* SrIr2Sn2 [P4/nmm]: r2SCAN+rVV10 volume 21.9 Å^3/atom
* PrMgSn [I4/mmm]: r2SCAN volume 27.9 Å^3/atom